Computed values

Sc2SbTe(100) (#123), a half-occupied layer of ScSb termination above ScTe by r2SCAN+rVV10 → work function φ 3.8 eV
CuInSeS(101) (#24), Cu termination above Se, from the bulk band edges by HSE06 hybrid DFT → ionization potential 5.7 eV